Simulation summary

| compound | system | functional | remark | core-level Sb 3d binding-energy shift (relative to Sb on Si's site at charge +1) [eV] |
|---|---|---|---|---|
| zinc-blende SiGe | Sb replacing Si neighboring B replacing Si (SbSi–BSi), an ordered alloy, charge 0, atom: Sb with 4 Ge at 2.61 to 2.64 Å, part of the defect | HSE06 ΔSCF on r²SCAN geometries | such values missed their lab check, which had only other elements; one k-point can split like atoms by about 0.3 eV | -0.33 |